Simulation summary

Compound; Symmetry; System; Method; Remark; Result
Al₂Pt₃Sc; P6₃/mmc, hexagonal; -; AM05; -; electronic DOS in a window of about ±0.4 eV centered on the Fermi energy 0.301 states/eV per atom
HfSc₂BaO₆; Pmc2₁, orthorhombic; neutral missing Sc atom, 40-atom cell; r2SCAN+D3(BJ); -; "calculated max. energy gap near E_F 2.878 eV; calculated E_gap (HOMO-LUMO) 0.299 eV"
Ga₇P₆Sb; R3m, rhombohedral; neutral missing P atom (site 6 of 6), 42-atom cell; r2SCAN+D3(BJ); -; calculated E_gap (HOMO-LUMO) 0.000 eV
AuPd₄Nb₅; P4/mmm, tetragonal; (110) surface, 7.9 Å film; LDA; -; vacuum work function 4.23 eV
BiSeBr; P3m1; -; rVV10; -; electron effective mass m* 0.32 m_e
Heusler AlCo₂Ta; -; (110) surface, 8.3 Å film; PBEsol; -; magnetic moment per atom 0.00 Bohr magnetons per atom
AlSc₅Mg₄; P4/mmm, tetragonal; -; HISS; -; calculated electronic band gap 0.00 eV
AgAu₂Mg₂; P4/mbm, tetragonal; (100) surface, 11.2 Å film; HSE06; -; calculated electronic band gap 0.00 eV
Sr3InO; Pm-3m; Si substituting for In, 1 in 7; PBEsol; doubtful: the average over energy may be far from the value at the Fermi level itself, and can even change the other way; electronic DOS in a window of about ±0.4 eV centered on the Fermi energy 0.623 states/eV per atom
InBiCu₂Se₄; I4̄2m, tetragonal; Ti substitutional on Bi, 1 in 4; r2SCAN; -; ΔE_sub -2.22 eV
SnCa₂S₄; Ama2, orthorhombic; neutral S interstitial, 28-atom cell, from the pure elements; r2SCAN+rVV10; -; E_f 0.71 eV
Al₄ScN₅; Cm, monoclinic; neutral missing Al atom (site 1 of 4), 50-atom cell, from the pure elements; r2SCAN; -; E_f 9.22 eV
Co₄Fe₃; -; (001) slab, about 10 Å thick ({100} on the underlying cubic axes); WC; -; "electronic DOS in a window of about ±0.2 eV centered on the Fermi energy 0.480 states/eV per atom; spin polarisation of the electronic states near the Fermi level -34.75 %; maximum atom-resolved spin moment 2.687 μ_B"
Ca₄SeTe₃; Cmmm, orthorhombic; -; r2SCAN; -; enthalpy of formation -2.00 eV atom⁻¹
ZnV₂N; R3̄m, rhombohedral; (112̄0) surface, 5.7 Å film; PBEsol; -; vacuum work function 3.78 eV
ZrCaO₃; R3c, rhombohedral; -; r2SCAN; -; m_h* (harmonic average over directions) 2.299 m_e
Sc₅YN₆; P4/mmm, tetragonal; -; HSE06; -; "calculated max. energy gap near E_F 0.914 eV; calculated E_gap (HOMO-LUMO) 0.914 eV"
TaHfVC₃; I4mm, tetragonal; (100) surface, 4.7 Å film; HISS+SOC; doubtful: it includes the strain energy of another functional's geometry; surface formation energy 3.60 J m⁻²
Co₈TiZr₃Sc₄; Pm3̄m, cubic; -; PBEsol; -; enthalpy of formation -0.35 eV atom⁻¹
Al₄InTi₃N₈; P3m1, trigonal; -; mBEEF; -; "electronic DOS in a window of about ±0.4 eV centered on the Fermi energy 0.253 states/eV per atom; spin polarisation of the electronic states near the Fermi level 61.91 %; maximum atom-resolved spin moment 0.690 μ_B"
Ti4Pt4Ge3Si; Cm; -; HSE06; -; "calculated max. energy gap near E_F 1.656 eV; calculated E_gap (HOMO-LUMO) 1.656 eV"
HgPdLa; P6̄2m, hexagonal; (101̄0) surface, 20.0 Å film; HSE06; doubtful: it includes the strain energy of another functional's geometry; surface formation energy 1.07 J m⁻²
PtScGe; Pnma, orthorhombic; Pd substitutional on Pt, 1 in 8; r2SCAN; -; ΔE_sub 0.59 eV
AgAu; Pmma, orthorhombic; (001) surface, 5.0 Å film; PBEsol; -; surface formation energy 0.94 J m⁻²
HfCuKS₃; Cmcm, orthorhombic; neutral missing Cu atom, 36-atom cell; PBEsol; doubtful; "net μ_spin per cell 0.092 μ_B; maximum atom-resolved spin moment 0.009 μ_B"
YFBr₂; P6₃/mmc, hexagonal; two-dimensional crystal, 1 layer; HSE06+D3; -; calculated direct band gap 5.220 eV
LiTaO2; P63/mmc; (11-20) surface, 7.2 Å film; r2SCAN; -; "mean nearest-neighbour distance 1.979 angstrom; film thickness (nucleus to nucleus) 5.716 angstrom; minimum nearest-neighbour distance 1.928 angstrom"
Zn₂Mg₇Ca₃; R3̄m, rhombohedral; Au substitutional on Zn, 1 in 8; r2SCAN+SOC; doubtful: it includes the strain energy of another functional's geometry; ΔE_sub -1.22 eV
Y5PdTe4; I4/m; (110) surface, 13.4 Å film; r2SCAN+SOC; -; electronic DOS in a window of about ±0.2 eV centered on the Fermi energy 0.736 states/eV per atom
AlCr₄W; F4̄3m, cubic; neutral missing W atom, 24-atom cell; PBEsol+DMFT; -; "largest long-lived d-shell local moment in the paramagnetic state 0.223 μ_B; highest instantaneous on-site magnetic moment of the d electrons 1.957 μ_B"
AlB2-type Ga₂Ba; P6/mmm, hexagonal; neutral H interstitial, 24-atom cell; r2SCAN; -; largest host-atom relaxation distance 0.130 angstrom
Ni₂Pt₂Fe; R3m, rhombohedral; -; EAM (force field); -; "elastic stiffness coefficient c44 48.96 GPa; Voigt-Reuss-Hill Poisson ratio ν_VRH 0.370; aggregate compressional wave velocity V_P 4.093 km/s; S-wave velocity of the polycrystalline material 1.859 km/s; Debye temperature Θ_D from the average sound velocity 269.9 K"